Calculated properties

formula; space group; theory; result
(010)-oriented FeNi2 surface; Cmcm, #63; r2SCAN meta-GGA; work function Φ 4.9 eV
CuAl2Sn2P5; C2; r²SCAN+rVV10; calculated bandgap 0.8 eV
CoPt2Te4; Fd-3m, #227; vdW-DF-cx; calculated bandgap 0.0 eV
MgMn2Ga; I4/mmm, #139; r2SCAN meta-GGA; formation enthalpy -0.1 eV per atom